With r²SCAN ΔSCF on r²SCAN+rVV10 geometries, we obtain for a Ta atom (bonded to 5 F, and to 2 O of the surface) of intact adsorbed TaF5 on HfO2(-111) (monoclinic, hydroxylated, 2.3 terminal OH nm⁻² + 2.3 bridging OH nm⁻²) (coverage 0.76 per nm²) (remark: its lab check passed, but had no case like this; partly dissociated, with a bond stretched by over 18%; its calibration, in a metal, may not carry over; a bond of the surface opens; less sure for a transition metal in a compound) an EB(Ta 4f7/2) (adsorbate-free surface E_vac = 0, calibrated to one experimental line) of 32.81 eV.